When N diffusion along the Σ19 (116)[1-10] symmetric tilt grain boundary in bcc Mo is calculated with PBEsol (remark: the same calculation in r2SCAN missed its lab check), the E_segr vs the solute in its ground-state site in bulk Mo (<0 = bound) is -2.11 eV.